gas-phase reaction ZnMe2 + HF → ZnMeF + CH4
functional: ωB97M(2)//PBE0-D3(BJ)
remark: not checked against measurements
reaction enthalpy ΔH_r at T = 298 K: -102.4 kJ/mol

gas-phase reaction Al(CH3CH(CH2)CH3)2Br → Al(CH3CH(CH2)CH3)2 + Br
functional: optB88-vdW//PBE0-D3(BJ)
remark: not checked against measurements
reaction enthalpy Δ_rH at T = 298 K: 427.6 kJ/mol

the gas-phase reaction CH3CH(CH3)NCHCHO → CH3C(CH3)NCHCHO + H
functional: r2SCAN+rVV10//PBE0-D3(BJ)
remark: not checked against measurements
reaction enthalpy Δ_rH at T = 298 K: 289.7 kJ/mol

the gas-phase reaction SiCl3(NHMe) → SiHCl3 + HN=CH2
functional: CCSD(T)//PBE0-D3(BJ)
remark: not checked against measurements
reaction enthalpy ΔH_r at T = 298 K: 177.1 kJ/mol